{"compound": "reaction RhCp(CO)2(g) + 3/2 SiH2Cl2(g) → RhSi(s) + CpH(g) + 1/2 SiCl2(g) + 2 CO(g) + 2 HCl(g)", "method": "RPBE//rev-vdW-DF2", "remark": "this method missed its lab check, putting depositions too far uphill", "electronic reaction energy ΔE_r [eV]": 1.86, "Gibbs free energy change at 200 °C for gaseous reactants and products each at 1 bar [eV]": -0.18, "Gibbs free energy change at 300 °C for gaseous reactants and products each at 1 bar [eV]": -0.58, "Gibbs free energy change at 400 °C for gaseous reactants and products each at 1 bar [eV]": -0.98}
{"compound": "aqueous cleavage of the Si-O bond of SiH-O at a corner of the cage Si4O6, whose other corners bear H (a cluster model of hydrogen silsesquioxane) by HF", "system": "microsolvated by 3 extra waters, 1 mol/L etchant, associative route", "method": "ωB97M-V/C-PCM//B3LYP-D4", "remark": "this method missed its lab check", "ΔG‡ at 25 °C (maximum rise in G from the reactants or any prior minimum) [kJ/mol]": 42.9, "base-10 logarithm of the per-bond Eyring rate in s⁻¹ at 25 °C and an etchant concentration of 1 mol L⁻¹": 5.3}